Computed values

Crystal  Space group  Theory  E_form [eV atom⁻¹]
tetragonal AgIn₂PSe₂  #119  r2SCAN+rVV10  -0.4